Simulation summary

We ran r2SCAN on Y$_3$Ir$_2$In$_4$ (P-6) and found that its modulus of elasticity in shear is 41.8 GPa, its modulus of elasticity in tension is 109 GPa, its Poisson's ratio ν is 0.31, its ρ is 9.08 g/cm³, its bulk modulus under hydrostatic loading is 94.0 GPa and its universal anisotropic index is 0.78.
We ran r2SCAN on the 121Sb Mössbauer parameters of Y$_4$GeCSb (Cmcm) and found that its isomer shift at Sb nuclei (InSb standard) is 1.79 mm/s, its electric quadrupole interaction parameter eQV_zz for antimony is 4.42 mm/s, its V$_{zz}$(Sb) is -10.1 ×10²¹ V/m² and its EFG asymmetry parameter η at the Sb site is 0.12.
When Nb$_4$SnB$_2$As (P-6m2) is calculated with r2SCAN, the density of states at the Fermi level is 0.36 per eV per atom.
When Ba$_4$BiInO$_8$ (Cmmm) is calculated with r2SCAN, the electron effective mass m$_n$* (density of states) is 0.59 m_e, the conduction band effective density of states N$_c$ at 300 K is 1.1e+19 per cm³, the CB1–CB2 separation is 2.40 eV, the valence-band hole effective mass is 2.3 m_e, the valence-band density-of-states effective mass is 3.7 m_e and the 300 K effective density of valence-band states N$_V$ is 1.8e+20 per cm³.
When bcc Th is calculated with r2SCAN, the interband imaginary permittivity ε″ at 0.5 eV is 136, the interband imaginary permittivity ε″ at 0.75 eV is 106, the interband imaginary permittivity ε″ at 1 eV is 85, the interband imaginary permittivity ε″ at 1.25 eV is 70, the interband imaginary permittivity ε″ at 1.5 eV is 39 and the interband imaginary permittivity ε″ at 2 eV is 26.
When NaCa$_2$PuTe$_4$ (P2/m) is calculated with r²SCAN+rVV10 shifted to the HSE06 gap, the static refractive index n(0) is 2.52, the electronic contribution to the dielectric constant is 6.37, the index of refraction n for 589 nm light is 2.72, the optical birefringence (λ → ∞) is 0.123, the birefringence at 589 nm is 0.155 and the direct-transition absorption onset at α = 1 × 10⁴ cm⁻¹ is 1.75 eV.
We ran r2SCAN on Ca2Ag3Ga (Cm) (remark: metallic, and in good metals electrons carry most of the heat) and found that its electronic thermal conductivity from the Wiedemann–Franz law at 300 K is 22 W/mK, its B/G is 3.07, its compressional wave velocity is 3.71 km s⁻¹, its transverse sound velocity is 1.77 km s⁻¹, its average sound velocity is 1.99 km s⁻¹, its Debye temperature T$_D$ is 210 K and its minimum lattice thermal conductivity is 0.51 W/mK.
We ran r2SCAN on CaB$_4$ (P4/mbm) and found that its formation enthalpy is -0.47 eV per atom.
We ran r2SCAN on NaGaNb(PO$_4$)$_3$ (R3c) and found that its effective mass of electrons is 5.90 m_e.
We ran r²SCAN+rVV10 on BiSb3Te6 (R-3m) and found that its effective mass of electrons is 0.17 m_e.
When Mg$_2$Ni$_2$In (C2/c) is calculated with r2SCAN, the average Bader volume per Mg atom is 6.4 Å³, the average Bader volume per Ni atom is 22.2 Å³ and the average Bader volume per In atom is 25.3 Å³.
We ran r2SCAN on YMg$_4$Rh$_2$ (P4$_2$/mnm) and found that its Mg–Rh nearest-neighbor distance is 2.67 Å and its Y–Rh nearest-neighbor distance is 2.91 Å.
We ran r²SCAN+U on RbCr(C2O4)2·2H2O (C2/m) and found that its per-atom electron population of the occupied Rb(4p) states is 6.0, its centre of gravity of the occupied Rb 4p states with respect to the top of the valence band is -8.35 eV, its per-atom electron population of the occupied Cr(3d) states is 4.1, its centre of gravity of the occupied Cr 3d states with respect to the top of the valence band is -2.17 eV, its per-atom electron population of the occupied H(1s) states is 0.4 and its centre of gravity of the occupied H 1s states with respect to the top of the valence band is -7.88 eV.
We ran r2SCAN on Y$_2$ScCBi (P4/mmm) and found that its absorption cross section per unit volume of a small sphere in water from 400 to 700 nm is 17 μm²/μm³ and its absorption cross section per unit volume of a small sphere in water from 700 to 1350 nm is 9.5 μm²/μm³.
We ran r2SCAN on the 193Ir Mössbauer parameters of CaMgIr (Pnma) and found that its δ$_{IS}$ (Ir, rel. to Ir metal) is 1.59 mm/s.
We ran r2SCAN on La$_2$Ni$_4$AuSn$_3$ (P-4m2) and found that its calculated band gap with SOC is 0.00 eV.